Simulation summary

Compound & Symmetry & System & Method & Remark & In 3d E_B(defective) − E_B(pristine) in the initial-state picture for an atom 2.7 Å from the defect centre [eV] & In 3d E_B(defective) − E_B(pristine) in the initial-state picture for an atom 2.8 Å from the defect centre [eV] & In 3d E_B(defective) − E_B(pristine) in the initial-state picture for an atom 3.0 Å from the defect centre [eV] & In 3d E_B(defective) − E_B(pristine) in the initial-state picture for an atom 3.2 Å from the defect centre [eV] \\
\hline
bixbyite In2O3 & Ia-3 & Ti on In's site next to interstitial O, charge -1, on the In site with 6 O at 2.13 to 2.23 Å & r²SCAN & such values missed their lab check, which had only other elements & -0.49 & -0.48 & -0.15 & -0.33 \\